Computed values

At the DD-PBE0 on HSE06 geometries level, Pt_Si in 4H-SiC [P6₃mc, no. 186] (4H polytype, charge -1, spin 3/2, on the hexagonal site of Si, about C3v symmetry, nucleus: C with 3 Si at 1.84 Å and 1 Pt at 2.09 Å, 2.09 Å from the atom with the most spin) shows an isotropic ¹³C hyperfine coupling constant of 11.8 MHz, an anisotropic ¹³C HFC A_aniso (A∥ = A_iso + 2A_aniso) of 6.04 MHz and a Voronoi atomic spin population ρ of 0.253 electrons.
At the r²SCAN with HSE06 band edges level, Se on N's site in Ta3N5 [Cmcm] (on the 8f site with 3 Ta neighbours at a mean 2.01 Å) (remark: this method missed its lab check) shows a (3+/1+) level relative to the valence band maximum of 0.98 eV and a (3+/1+) level's depth below the conduction band minimum of 1.29 eV.
At the TASK on r²SCAN geometries level, GaSb (F-43m) with S on 1.56% of the Sb sites (2.7×10²⁰ cm⁻³) (periodic array of neutral dopants, at the undoped r2SCAN+rVV10 lattice, no spin-orbit coupling) (remark: not checked against measurements; the sampled k-points may miss some valleys) shows an E_F − E_C (undoped host with the same number of electrons in jellium) of 0.427 eV.
According to rev-vdW-DF2, the Ti₅Si₃(0001) slab with one Zn atom substituted at the Ti site 0.2 Å below its Si/Ti-terminated surface has a height h of Zn above the top atoms of the bare surface of -0.33 Å, a Zn offset from the lattice site of 0.30 Å, a Zn–Si nearest-neighbour distance of 2.58 Å, a Zn–Ti nearest-neighbour distance of 2.90 Å, a Bader effective charge of Zn of -0.19 e and a maximum host-atom displacement Δr_max of 0.11 Å.
At the RPBE//rev-vdW-DF2 level, the Co(CH₂CHCH₂)(CO)₃* + H* → Co(CO)₃* + CH₃CHCH₂* step on the (0001) surface of Co (remark: this method puts whole depositions too far uphill; a ligand is bound by another atom than usual) shows a ΔE_rxn (species adsorbed separately) of -0.39 eV.
According to rev-vdW-DF2//r²SCAN+rVV10, the reaction PbI* + F* → Pb vacancy + PbFI(g) at a top Pb atom (originally bonded to 7 F) on β-PbF₂(111) slab (1.35 nm² surface cell) (remark: not checked against measurements; may include a rearrangement of the surface; the vacancy's form may be peculiar to r2SCAN+rVV10) has an E_des(etch product) of 2.88 eV.
At the r²SCAN+rVV10 level, polar orthorhombic HfO₂ (space group 29) with cation-site Eu at 12.5% and compensating O vacancies on 3.12% of the O sublattice (no applied stress, one quasirandom Hf₂₈Eu₄O₆₂ supercell, lowest-energy route found for polarity inversion of 32 f.u., path unconstrained) (remark: 4f levels left out) shows a volume per cation at the transition state of 34.28 Å3 and a theoretical band gap (at the transition state) of 4.27 eV.
According to optB86b-vdW on r²SCAN geometries, interstitial Mo in Ni2Si [Pnma] (remark: not checked against measurements; it pushes an atom of Ni off its site) has a solution energy of Mo relative to bulk Mo of 3.62 eV.
According to RPBE on r²SCAN geometries, V_Nb (q = 0) in NbSi₂ [P6₂22, no. 180] (Δμ_i ≤ 0 and vacancy E_f ≥ 0 as the only bounds on the rich limits, no limits from other compounds) (remark: not checked against measurements) has a formation energy in the Nb-rich limit of 3.58 eV and a formation energy in the Si-rich limit of 2.00 eV.
According to CCSD(T)//ωB97X-D3(BJ), the gas-phase dissociation AlMe2(dmae) → AlMe(dmae) + CH3 (dmae: 2-dimethylaminoethoxo) (remark: not checked against measurements) has an energy required to break the bond at T = 0 K of 3.69 eV.
According to HISS, the Si vacancy near the interface of a SiO₂ layer on 4H-SiC(11̄00) (interface 2, 2.1 Å deep in SiC (4H polytype), site with C coordination number 4) (remark: one site in one model; the same calculation in HSE06 missed its lab check) has a defect effective U parameter centered on charge state -2 of 0.57 eV.
At the HSE level, a Si dangling bond (backed by two Si and one O) with added Cl near the interface of SiO2 on Si0.75Ge0.25(001) strained to Si (0.8 Å into the Si0.75Ge0.25 from interface 2) (remark: one site in one model; the site was built around H, so may be tight; a lower structure may be missing; not checked against measurements) shows a reaction energy ΔE of passivation by atom exchange with Cl₂ molecules, for a Fermi level in the middle of the Si₀.₇₅Ge₀.₂₅ band gap (ΔE < 0 if exothermic) of -1.38 eV and a passivation energy using HCl, liberating 1/2 H₂, negative when exothermic, with E_F at gap centre of Si₀.₇₅Ge₀.₂₅ of -0.40 eV.